Simulation summary

We ran DFT-PBEsol on LaCsO2 (R3m) and found that its elastic constant C33 is 113.1 GPa, its elastic constant C44 is 6.18 GPa and its Poisson's ratio (Hill average) is 0.350.
We ran DFT-r2SCAN on ScNb2B6 (P6/mmm) and found that its elastic constant C33 is 436.7 GPa, its elastic constant C44 is 250.7 GPa, its Poisson's ratio (Hill average) is 0.160, its longitudinal speed of sound in a polycrystal is 9.946 km/s, its transverse speed of sound in a polycrystal is 6.329 km/s and its elastic Debye temperature is 982.7 K.
We ran DFT-PBEsol on ZnAuMg2Ba (I4mm) and found that its elastic constant C33 is 56.75 GPa, its elastic constant C44 is 21.39 GPa, its Drude plasma energy (mean over directions) is 4.994 eV, its Drude plasma energy (in the basal plane) is 5.035 eV, its Drude plasma energy (along c) is 4.910 eV and its resistivity times mean free path, ρλ (mean over directions) is 12.81 10⁻¹⁶ Ω m².
We ran DFT-PBEsol on InTaTiC (P-6m2) and found that its elastic constant C33 is 286.2 GPa, its elastic constant C44 is 111.9 GPa, its Poisson's ratio (Hill average) is 0.236, its longitudinal speed of sound in a polycrystal is 5.594 km/s, its transverse speed of sound in a polycrystal is 3.290 km/s and its elastic Debye temperature is 441.5 K.